Relaxed structures from a DFT study of the aqueous equilibrium [Ir(H2O)6]³⁺ + C2H2N3⁻ ⇌ [Ir(C2H3N3)(OH)(H2O)4]²⁺ + H2O; ligand, in any protonation state: 1,2,4-triazole

They can include metastable forms and fragments. Learned potentials proposed many of the starting structures.

A dissolved species (2 C, 12 H, 1 Ir, 3 N and 5 O atoms, charge +2, singlet), relaxed in B3LYP-D4 in a continuum of water:
23
pbc="F F F"
Ir 0.245 -0.56 -0.74
C -0.199 2.274 2.113
N -1.381 1.649 2.356
C -1.466 0.619 1.487
N -0.371 0.628 0.75
N 0.431 1.667 1.137
H 0.156 3.147 2.657
H -2.291 -0.086 1.414
O 1.34 -1.793 0.615
O 0.895 -1.795 -2.317
O -0.763 0.462 -2.126
O -1.426 -1.772 -0.565
O 1.899 0.671 -0.89
H -0.867 1.382 -1.841
H 1.852 -1.972 -2.314
H -2.137 -1.428 -1.14
H 1.934 1.136 -1.747
H 0.851 -2.032 1.421
H 1.772 1.37 -0.199
H -1.266 -2.687 -0.862
H 0.699 -1.4 -3.187
H -2.078 1.905 3.057
H 2.169 -1.387 0.923

A dissolved species (2 C, 12 H, 1 Ir, 3 N and 5 O atoms, charge +2, singlet), relaxed in B3LYP-D4 in a continuum of water:
23
pbc="F F F"
Ir -0.68 -0.073 -0.09
C 3.346 0.131 -0.123
N 3.318 -0.459 1.094
C 2.008 -0.627 1.321
N 1.283 -0.163 0.295
N 2.138 0.328 -0.641
H 4.259 0.423 -0.644
H 1.562 -1.077 2.206
O -0.097 0.776 -1.875
O -1.184 -1 1.694
O -0.802 1.756 0.854
O -2.742 -0.001 -0.571
O -0.579 -1.948 -0.952
H -0.414 1.69 -1.995
H 0.907 0.821 -1.772
H -2.072 -1.402 1.686
H -1.172 -0.392 2.457
H 0.05 2.227 0.917
H -1.42 2.374 0.421
H -2.935 0.447 -1.414
H -3.293 0.444 0.098
H -0.027 -1.98 -1.755
H -1.453 -2.294 -1.212

A dissolved species (2 C, 12 H, 1 Ir, 3 N and 5 O atoms, charge +2, singlet), relaxed in B3LYP-D4 in a continuum of water:
23
pbc="F F F"
Ir -0.714 -0.401 0.374
C 2.37 1.973 -0.726
N 2.353 1.231 -1.865
C 1.358 0.329 -1.73
N 0.799 0.526 -0.55
N 1.43 1.559 0.087
H 3.068 2.786 -0.535
H 1.075 -0.421 -2.464
O -0.47 0.956 1.915
O -2.311 -1.369 1.351
O 0.699 -1.682 1.335
O -2.097 0.738 -0.507
O -0.94 -1.741 -1.189
H 2.972 1.33 -2.671
H -1.249 1.535 2.011
H 0.279 1.542 1.639
H -3.158 -0.909 1.21
H -2.204 -1.435 2.317
H 0.853 -1.451 2.268
H 0.439 -2.62 1.338
H -1.677 1.527 -0.881
H -1.278 -2.611 -0.906
H -1.598 -1.393 -1.822

A dissolved species (2 C, 12 H, 1 Ir, 3 N and 5 O atoms, charge +2, singlet), relaxed in B3LYP-D4 in a continuum of water:
23
pbc="F F F"
Ir 0.563 -0.173 0.677
C -1.357 0.483 -2.827
N -2.426 0.735 -2.025
C -2.007 0.574 -0.752
N -0.732 0.237 -0.794
N -0.314 0.177 -2.095
H -1.382 0.532 -3.914
H -2.612 0.699 0.141
O 1.98 -0.649 2.164
O 2.043 -0.461 -0.833
O -0.873 0.143 2.039
O -0.021 -2.154 0.595
O 1.144 1.801 0.83
H 1.567 -0.366 -1.689
H 1.594 -1.026 2.975
H 1.354 2.229 -0.021
H -0.461 0.192 2.916
H -0.765 -2.304 1.209
H -3.368 0.996 -2.323
H 2.507 0.118 2.456
H 0.452 2.348 1.246
H 0.676 -2.781 0.862
H 2.441 -1.349 -0.836

A dissolved species with 12 outer waters (2 C, 36 H, 1 Ir, 3 N and 17 O atoms, charge +2, singlet), relaxed in B3LYP-D4 in a continuum of water:
59
pbc="F F F"
Ir 0.37 0.603 -0.108
C 3.133 3.163 -1.587
N 3.587 2.067 -2.249
C 2.775 1.049 -1.898
N 1.868 1.521 -1.06
N 2.086 2.855 -0.856
H 3.584 4.15 -1.663
H 2.855 0.023 -2.245
O 0.568 2.03 1.389
O -1.23 -0.325 0.91
O 1.777 -0.641 0.828
O -0.997 1.792 -1.05
O 0.25 -0.796 -1.622
H 4.404 2.016 -2.903
H -0.299 2.305 1.867
H 0.961 2.831 0.988
H -1.991 0.314 0.953
H -0.971 -0.549 1.863
H 2.039 -0.26 1.703
H 1.407 -1.55 1.058
H -0.624 2.677 -1.182
H 0.016 -1.727 -1.332
H -0.448 -0.517 -2.292
O 1.974 0.52 3.244
H 2.725 0.767 3.804
H 1.632 1.344 2.842
O -1.586 2.699 2.62
H -1.714 2.123 3.407
H -2.283 2.42 1.985
O -1.595 0.278 -3.158
H -1.491 0.993 -2.474
H -2.452 -0.16 -2.938
O 5.747 2 -3.968
H 5.507 1.781 -4.883
H 6.424 1.347 -3.73
O -0.427 -3.255 -0.892
H -0.305 -4.002 -1.527
H -1.393 -3.151 -0.737
O -3.026 1.637 0.563
H -3.89 1.5 0.148
H -2.359 1.82 -0.171
O -2.881 -2.295 -0.207
H -3.454 -2.691 0.467
H -2.333 -1.627 0.265
O -0.09 -5.34 -2.641
H 0.342 -5.086 -3.472
H 0.471 -6.046 -2.281
O -1.985 0.957 4.781
H -2.923 0.767 4.95
H -1.627 1.229 5.642
O 0.777 -2.971 1.519
H 0.289 -3.198 0.688
H 0.101 -2.672 2.15
O -3.915 -1.055 -2.439
H -4.635 -0.461 -2.18
H -3.633 -1.499 -1.604
O -0.479 -0.888 3.352
H -1.044 -0.328 3.932
H 0.413 -0.489 3.431
